Compound & Symmetry & Case & Method & Remark & Result & experiment \\
\hline
Ta₅NbN₆ (tantalum niobium nitride) & Pm, no. 6 & point defect Cᵢ (q = 0), 24-atom supercell & r2SCAN & - & largest shift of a host atom 2.236 Å & - \\
intermetallic IrAl & P3m1, no. 156 & point defect Vac(Ir) (q = 0) (site 1 of 4), -3% biaxial (0001) strain, 32-atom supercell, Ir-rich conditions & PBE & - & formation energy 1.15 eV & - \\
beta-Ga₂O₃ & C2/m, no. 12 & (100) slab, 17.9 Å slab & PBEsol & - & mean distance to the nearest neighbour 1.867 Å; distance between the film's outermost nuclei 16.03 Å; shortest distance between two atoms 1.829 Å & - \\
intermetallic PdNi & Pmmn, no. 59 & (001) slab, 16.2 Å slab & EAM (force field) & - & surface energy 1.76 J/m2 & - \\
β-CSi & - & (110) slab, film thickness: 10.8 Å, termination: H & PBEsol & - & electron affinity 3.39 eV & - \\
2H-AlP & - & point defect Si(P), 1 out of 18 & PBE0 & - & calculated widest gap near the Fermi level 1.788 eV; calculated gap between filled and empty levels 0.920 eV; net spin moment of the cell 1 μB; largest spin moment on one atom 0.165 μB & undoped AlP (zincblende, F-43m): band gap 2.42 eV (300 K, indirect) \\
Mo₃SSe₇W & P3m1, no. 156 & point defect W(Se) (q = 0) (site 5 of 7), 36-atom supercell & PBE & doubtful: the moment doesn't fit the electron count, so bands are partly filled on this k-mesh & net spin moment of the cell 1.25 μB; largest spin moment on one atom 0.964 μB & - \\
intermetallic InPb & R-3m, no. 166 & (11-20) slab, 7.0 Å slab & PBE & - & density of states within about 0.2 eV of the Fermi level 0.566 states/eV per atom & - \\